Simulation summary

| compound | space group | method | width of the energy range where the principal components of Re ε differ in sign [eV] | mean interband ε″ (800–2500 nm) |
|---|---|---|---|---|
| Ca2In4Sn3 | C2/m | DFT-r2SCAN | 0.00 | 66 |